Simulation summary

- HfTa2O6 (I4/mmm): GGA-PBEsol volume 10.3 Å³ per atom